{"formula": "ordered Hf₀.₇₅Zr₀.₂₅O₂", "sg": "P4̄m2, No. 115", "case": "Bi dopant on a Hf site (site 1 of 2), 16.7% Bi doping", "xc": "GGA-PBEsol", "remark": "doubtful", "net spin moment of the cell [μB]": 0.372, "largest spin moment on one atom [μB]": 0.079}
{"formula": "antifluorite K₂PtCl₆", "sg": "Fm3̄m, No. 225", "case": "neutral Cl vacancy, 36-atom supercell", "xc": "GGA-PBEsol", "net spin moment of the cell [μB]": 0.999, "largest spin moment on one atom [μB]": 0.468}
{"formula": "TaNbO₅", "sg": "Pm, No. 6", "case": "neutral Nb vacancy, 28-atom supercell", "xc": "LDA", "remark": "doubtful: the moment doesn't fit the electron count, so bands are partly filled on this k-mesh", "net spin moment of the cell [μB]": 0.554, "largest spin moment on one atom [μB]": 0.241}
{"formula": "GdPtBi", "sg": "F-43m", "case": "Ag substituting for Bi, 1 in 8", "xc": "GGA-PBE", "net spin moment of the cell [μB]": 56, "largest spin moment on one atom [μB]": 6.804}
{"formula": "InAlO₃", "sg": "R32, No. 155", "case": "N dopant on an O site (next to 2 Al and 2 In), 1 out of 24", "xc": "GGA-PBEsol", "net spin moment of the cell [μB]": 1, "largest spin moment on one atom [μB]": 0.521}
{"formula": "InGaAl₂Se₆", "sg": "P1, No. 1", "case": "Ti dopant on an Al site (site 1 of 2), 16.7% Ti doping", "xc": "mBJ", "net spin moment of the cell [μB]": 1, "largest spin moment on one atom [μB]": 0.814}
{"formula": "ordered AlP₀.₇₅As₀.₂₅", "sg": "Amm2, No. 38", "case": "neutral Al antisite on the As site, 32-atom supercell", "xc": "r2SCAN+D3(BJ)", "remark": "doubtful: the moment doesn't fit the electron count, so bands are partly filled on this k-mesh", "net spin moment of the cell [μB]": 1.333, "largest spin moment on one atom [μB]": 0.135}
{"formula": "CdHgSTe", "sg": "R3m", "case": "Bi substituting for Te, 1 in 7", "xc": "r²SCAN", "remark": "doubtful: the moment doesn't fit the electron count, so bands are partly filled on this k-mesh", "net spin moment of the cell [μB]": 0.750, "largest spin moment on one atom [μB]": 0.132}
{"formula": "TiRuIrAl", "sg": "Cmm2, No. 35", "case": "neutral Ir antisite on the Ti site, biaxial ε_∥ = +3.6% on (110), 32 atoms/cell", "xc": "r²SCAN", "remark": "doubtful", "net spin moment of the cell [μB]": 0.475, "largest spin moment on one atom [μB]": 0.151}
{"formula": "ordered AlP₀.₇₅Sb₀.₂₅", "sg": "Amm2, No. 38", "case": "neutral Sb antisite on the Al site (next to 2 P and 2 Sb), 32-atom supercell", "xc": "r²SCAN", "remark": "doubtful", "net spin moment of the cell [μB]": 0.368, "largest spin moment on one atom [μB]": 0.051}
{"formula": "Mo₃CrN₄", "sg": "P3̄m1, No. 164", "case": "vanadium dopant on a Cr site, 1 out of 4", "xc": "GGA-PBE", "remark": "doubtful", "net spin moment of the cell [μB]": 0.454, "largest spin moment on one atom [μB]": 0.547}
{"formula": "YScInN₃", "sg": "Pmmm, No. 47", "case": "neutral In vacancy (site 2 of 2), 24-atom supercell", "xc": "GGA-PBE", "remark": "doubtful: the moment doesn't fit the electron count, so bands are partly filled on this k-mesh", "net spin moment of the cell [μB]": 2.819, "largest spin moment on one atom [μB]": 0.374}
{"formula": "AuCrV₂O₇", "sg": "C2, No. 5", "case": "neutral O vacancy (next to 1 Au, 1 Cr and 1 V), 33-atom supercell", "xc": "GGA-PBEsol", "net spin moment of the cell [μB]": 9, "largest spin moment on one atom [μB]": 2.142}
{"formula": "LaYO₃", "sg": "P1, No. 1", "case": "neutral interstitial H atom, 30-atom supercell", "xc": "r²SCAN", "net spin moment of the cell [μB]": 1, "largest spin moment on one atom [μB]": 0.046}
{"formula": "Sb2Ge3O9", "case": "Al substituting for Ge in a sheet, 1 in 6", "xc": "PBEsol+D3", "net spin moment of the cell [μB]": 1, "largest spin moment on one atom [μB]": 0.157}
{"formula": "ordered Sn₀.₂₅Si₀.₇₅C", "sg": "P4̄3m, No. 215", "case": "neutral Sn interstitial, 32-atom supercell", "xc": "SCAN", "remark": "doubtful: the moment doesn't fit the electron count, so bands are partly filled on this k-mesh", "net spin moment of the cell [μB]": 0.505, "largest spin moment on one atom [μB]": 0.039}
{"formula": "Sr₂CaO₃", "sg": "P3̄m1, No. 164", "case": "N dopant on an O site (next to 3 Ca and 3 Sr), 16.7% nitrogen-substituted, -2.4% equibiaxial strain in (0001) ∥ cubic {111}", "xc": "GGA-PBE", "net spin moment of the cell [μB]": 1}
{"formula": "KSrCO₃F", "sg": "P6̄m2, No. 187", "case": "P dopant on an O site, 1 out of 18", "xc": "r2SCAN+rVV10", "net spin moment of the cell [μB]": 1, "largest spin moment on one atom [μB]": 0.178}
{"formula": "ordered Ge₀.₅Si₀.₅O₂", "sg": "P2₁, No. 4", "case": "neutral Si vacancy, 24-atom supercell", "xc": "PBEsol+D3(BJ)", "net spin moment of the cell [μB]": 4, "largest spin moment on one atom [μB]": 0.966}
{"formula": "halite (NaCl)", "case": "neutral Na vacancy, 32-atom supercell", "xc": "GGA-PBE", "remark": "doubtful: the moment doesn't fit the electron count, so bands are partly filled on this k-mesh", "net spin moment of the cell [μB]": 0.877, "largest spin moment on one atom [μB]": 0.074}
{"formula": "ordered Mg₀.₂Hg₀.₈S", "sg": "I4̄m2, No. 119", "case": "P dopant on a S site (site 2 of 3), 10% P doping", "xc": "PBE+D3(BJ)", "remark": "doubtful", "net spin moment of the cell [μB]": 0.329, "largest spin moment on one atom [μB]": 0.135}
{"formula": "NiAs-type CrTe", "case": "Br dopant on a Te site, 8.33% Br doping", "xc": "HSEsol", "net spin moment of the cell [μB]": 49, "largest spin moment on one atom [μB]": 4.064}
{"formula": "WMoS₂Se₂", "sg": "P3m1, No. 156", "case": "Sc dopant on a Mo site, 1 out of 4", "xc": "LDA", "remark": "doubtful", "net spin moment of the cell [μB]": 0.000, "largest spin moment on one atom [μB]": 0.001}
{"formula": "Hf₃Ge₃N₈", "sg": "R3, No. 146", "case": "C dopant on a N site (next to 3 Hf), 6.25% C doping", "xc": "GGA-PBE", "remark": "doubtful", "net spin moment of the cell [μB]": 0.998, "largest spin moment on one atom [μB]": 0.255}